Computed values

We ran r2SCAN+rVV10 on Zr2CrN3 (Immm) and found that its density of states within about 0.2 eV of the Fermi level is 0.257 states/eV per atom, its spin polarisation near the Fermi level is -3.44 % and its largest spin moment on one atom is 2.736 μB.
When Cl substituting for Se (next to 1 Ge, 3 Li and 2 Zr) in Li2GeZrSe4 (P2/m) (1 in 16) is calculated with DFT-HSE06, the theoretical widest gap near the Fermi level is 0.405 eV and the theoretical gap between filled and empty levels is 0.000 eV.
We ran DFT-PBEsol on MgCuAs (P3m1) and found that its bulk modulus is 69 GPa.
When Sb at the Cd position (site 1 of 3) in Cd3In2GeO8 (P1) (1/6 substitution) is calculated with DFT-HSE06, the theoretical widest gap near the Fermi level is 1.533 eV and the theoretical gap between filled and empty levels is 0.000 eV.